First-principles data

With PBE+D3(BJ), we obtain for CuSnO2 (P4mm) (+4.5% uniaxial strain along [001], other dimensions held) a density of states within about 0.2 eV of the Fermi energy of 0.448 states/eV per atom, an average Fermi velocity of 3.155 10⁵ m/s and a σ (uniaxial, tension positive) of 0.626 GPa.

With DFT-PBE, we obtain for simple cubic Sb (remark: doubtful) a density of states within about 0.2 eV of the Fermi energy of 0.500 states/eV per atom.

With DFT-PBE, we obtain for CoSe (P63/mmc, hexagonal) a density of states within about 0.2 eV of the Fermi energy of 0.903 states/eV per atom.

With DFT-PBEsol, we obtain for V2CSi (R-3m, rhombohedral) (+2.25% biaxial strain in the (0001) plane, other dimensions held) (remark: doubtful: the average over energy may be far from the value at the Fermi level itself, and can even change the other way) a density of states within about 0.2 eV of the Fermi energy of 1.017 states/eV per atom.

With DFT-PBEsol, we obtain for CdZn2Sb2 (P-3m1, trigonal) a density of states within about 0.2 eV of the Fermi energy of 0.239 states/eV per atom.

Calculations on B27 TiSi (+2% biaxial strain in the (100) plane) with DFT-PBE yield a density of states within about 0.2 eV of the Fermi energy of 0.312 states/eV per atom.

With RPBE, we obtain for HfNb3 (P-6m2, hexagonal) a density of states within about 0.2 eV of the Fermi energy of 1.430 states/eV per atom and an average Fermi velocity of 3.529 10⁵ m/s.

With WC, we obtain for hexagonal NbB2 (+1% uniaxial strain along [1-100]) a density of states within about 0.2 eV of the Fermi energy of 0.340 states/eV per atom and an average Fermi velocity of 8.115 10⁵ m/s.

Calculations on Pt3NiGeSi3 (Pm, monoclinic) with DFT-PBE yield a density of states within about 0.2 eV of the Fermi energy of 0.306 states/eV per atom.

With optB88-vdW, we obtain for SnSi2Ge3 (P3m1, trigonal) a density of states within about 0.2 eV of the Fermi energy of 0.035 states/eV per atom.

With SCAN, we obtain for ZrTaSi4 (F222) a density of states within about 0.2 eV of the Fermi energy of 0.200 states/eV per atom.

With MS2, we obtain for CdHgAsCl (P3m1) (at 0.5 GPa) a density of states within about 0.2 eV of the Fermi energy of 0.139 states/eV per atom.

With PBE+D4, we obtain for BiSbO2Te2 (Cmmm, orthorhombic) a density of states within about 0.2 eV of the Fermi energy of 0.363 states/eV per atom.

With DFT-PBEsol, we obtain for HfZr3C4 (Pm-3m, cubic) (+2.4% biaxial strain in the (110) plane) a density of states within about 0.2 eV of the Fermi energy of 0.146 states/eV per atom, an E_strain of 22.58 meV atom⁻¹ and a mean biaxial stress (tension positive) of 11.57 GPa.

With vdW-DF-C09, we obtain for AuSn4 (Ccce, orthorhombic) a density of states within about 0.2 eV of the Fermi energy of 0.433 states/eV per atom.

With DFT-PBE, we obtain for YHg (Pm-3m, cubic) a density of states within about 0.2 eV of the Fermi energy of 1.039 states/eV per atom, an average Fermi velocity of 3.635 10⁵ m/s, a direction-averaged Drude plasma frequency of 4.411 eV and a bulk resistivity × MFP, directional mean of 12.72 10⁻¹⁶ Ω m².

Calculations on Li2PdH2 (I4/mmm, tetragonal) with vdW-DF-C09 yield a density of states within about 0.2 eV of the Fermi energy of 0.084 states/eV per atom.

Calculations on KC8 (P6/mmm) (on the lattice of RbC8) with DFT-PBEsol yield a density of states within about 0.2 eV of the Fermi energy of 0.252 states/eV per atom.

Calculations on VPtTe4 (P2/m, monoclinic) (-2.4% biaxial strain in the (001) plane) with DFT-PBE yield a density of states within about 0.2 eV of the Fermi energy of 0.487 states/eV per atom, a spin polarization P close to the Fermi level of 37.28 % and a largest atomic spin magnetic moment of 2.047 μB.

With DFT-PBEsol, we obtain for Cd2SO (P4/mmm) (-0.5% biaxial strain in the (110) plane) a density of states within about 0.2 eV of the Fermi energy of 0.012 states/eV per atom, an E_strain of 0.474 meV atom⁻¹ and a mean biaxial stress (tension positive) of -0.936 GPa.

Calculations on WMo2 (P-3m1) (-0.5% biaxial strain in the (0001) plane) with DFT-PBEsol yield a density of states within about 0.2 eV of the Fermi energy of 0.557 states/eV per atom, an average Fermi velocity of 7.648 10⁵ m/s, an E_strain of 1.136 meV atom⁻¹ and a mean biaxial stress (tension positive) of -2.206 GPa.

With DFT-PBE, we obtain for L12 Ag3In (+1.5% biaxial strain in the (110) plane, other dimensions held) a density of states within about 0.2 eV of the Fermi energy of 0.295 states/eV per atom and an average Fermi velocity of 12.30 10⁵ m/s.

Calculations on SnGe5Si2 (R3m, rhombohedral) (+1.5% biaxial strain in the (0001) plane, other dimensions held) with DFT (r2SCAN) yield a density of states within about 0.2 eV of the Fermi energy of 0.026 states/eV per atom.

With DFT (LDA), we obtain for CdSbSnI (Pmmn, orthorhombic) (at 2 GPa) a density of states within about 0.2 eV of the Fermi energy of 0.368 states/eV per atom.

With DFT (r2SCAN), we obtain for Ti2WPdSi4 (Pm, monoclinic) a density of states within about 0.2 eV of the Fermi energy of 0.577 states/eV per atom.

With DFT-PBEsol, we obtain for TiTaGe2 (Pmm2, orthorhombic) (+2.4% biaxial strain in the (001) plane) a density of states within about 0.2 eV of the Fermi energy of 0.474 states/eV per atom, an average Fermi velocity of 5.945 10⁵ m/s, an E_strain of 12.74 meV atom⁻¹ and a mean biaxial stress (tension positive) of 5.519 GPa.

With DFT-PBE, we obtain for Zr3Sn (Fm-3m, cubic) (+1.5% uniaxial strain along [111]) a density of states within about 0.2 eV of the Fermi energy of 1.470 states/eV per atom, an average Fermi velocity of 2.210 10⁵ m/s, an E_strain of 1.838 meV atom⁻¹ and a σ (uniaxial, tension positive) of 1.711 GPa.

With DFT (r2SCAN), we obtain for half-Heusler DyPtBi (-0.5% biaxial strain in the (001) plane) (remark: doubtful: the cells may be in different spin or electronic states, so their differences needn't come from the stated change) a density of states within about 0.2 eV of the Fermi energy of 1.746 states/eV per atom, an average Fermi velocity of 0.891 10⁵ m/s, a spin polarization P close to the Fermi level of -88.17 % and a largest atomic spin magnetic moment of 4.769 μB.

With DFT-PBEsol, we obtain for Ge2Sn5C (Pm, monoclinic) a density of states within about 0.2 eV of the Fermi energy of 0.246 states/eV per atom.

Calculations on MgReSbBi (I4/mmm) with WC yield a density of states within about 0.2 eV of the Fermi energy of 0.772 states/eV per atom.

With DFT-PBEsol, we obtain for NbCo2Ru (P4/mmm) a density of states within about 0.2 eV of the Fermi energy of 1.033 states/eV per atom, an average Fermi velocity of 3.310 10⁵ m/s, a VRH shear modulus G of 136.2 GPa, a Hill-averaged Young's modulus of 350.3 GPa, a C11 of 388.8 GPa and a C12 of 240.4 GPa.

With DFT-PBEsol, we obtain for Ti3Ag (Pm-3m, cubic) a density of states within about 0.2 eV of the Fermi energy of 1.786 states/eV per atom, a VRH shear modulus G of 19.80 GPa, a Hill-averaged Young's modulus of 56.45 GPa, a C11 of 157.4 GPa, a C12 of 110.2 GPa and a C44 of 17.59 GPa.